- KPbVO4 (space group Pnma, #62), neutral v_O defect, in the oxygen-rich limit: DFT-r2SCAN formation energy 4.8 eV
- geikielite (magnesium titanium trioxide): DD-RSH-CAM calculated band gap 6.8 eV [measured: band gap 3.7 eV (geikielite)]